crystal, case, functional, remark, electron barrier shift ΔΦ_e at the upper interface (nonstoichiometric minus stoichiometric) [eV]
polar Pca2_1 Hf0.5Zr0.5O2(001) slab between the (110) faces of two tungsten electrodes shorted together, "8 cation planes thick, ordered alloy, bcc W strained to fit the film, abrupt single-domain model, polarization counted from cubic fluorite, with Nb in place of all the outermost cations and 1/2 O added for each outermost cation at its top interface, polarized away from the top interface", LDA on r2SCAN+rVV10 geometries, not checked against measurements, 0.12
polar Pca2_1 Hf0.5Zr0.5O2(001) slab between the (110) faces of two molybdenum electrodes shorted together, "8 cation planes thick, ordered alloy, bcc Mo strained to fit the film, abrupt single-domain model, polarization counted from cubic fluorite, with 1 O added for each outermost cation at its top interface, polarized toward the top interface", r2SCAN+rVV10, not checked against measurements, 0.14
polar Pca2_1 Hf0.5Zr0.5O2(111) slab between the (0001) faces of two ruthenium electrodes shorted together, "t_FE = 6 cation layers, ordered cations, hcp-Ru strained to the FE lattice, abrupt monodomain model, P vs. cubic fluorite, 1/2 extra F per outermost cation at the FE/top electrode interface, P_up state", RPBE on r2SCAN+rVV10 geometries, not checked against measurements, 0.11
wurtzite Al0.67Sc0.33N(0001) capacitor with short-circuited Pt(111) electrodes, "8 cation planes thick, ordered alloy with zigzag chains of the rarer cation, fcc Pt strained to fit the film, single domain, with 1 N added for each outermost cation at its top interface, polarized away from the top interface", RPBE on r2SCAN+rVV10 geometries, not checked against measurements; an interface reacted, 0.35
P4mm BaTiO3(001) slab between two SrO-terminated SrRuO3(001) electrodes held at the same potential, "17 cation planes thick, ending in TiO2, cubic perovskite SrRuO3 strained to fit the film, abrupt single-domain model, with Hf in place of all the outermost cations at its top interface, polarized toward the top interface", r2SCAN+rVV10, not checked against measurements, 0.04
P4mm PbTiO3(001) slab between two SrO-terminated SrRuO3(001) electrodes held at the same potential, "17 cation planes thick, ending in TiO2, cubic perovskite SrRuO3 strained to fit the film, abrupt single-domain model, with Al in place of all the outermost cations at its top interface, polarized toward the top interface", RPBE on r2SCAN+rVV10 geometries, "not checked against measurements; carriers spilled into the film in r2SCAN+rVV10, so barriers and fields reflect a pinned band edge, not the interface; sensitive to spin in the reference capacitor; carriers spilled into the film in r2SCAN+rVV10, so barriers and fields reflect a pinned band edge, not the interface in the reference capacitor", 0.92
wurtzite Al0.67Sc0.33N(0001) capacitor with short-circuited Al(111) electrodes, "8 cation planes thick, ordered alloy with zigzag chains of the rarer cation, fcc Al strained to fit the film, abrupt single-domain model, with 1 N added for each outermost cation at its top interface, polarized toward the top interface", r2SCAN+rVV10, "not checked against measurements; an electrode reconstructed; a band edge is near the Fermi level in r2SCAN+rVV10, so carriers may spill into the film; an electrode reconstructed in the reference capacitor", -1.10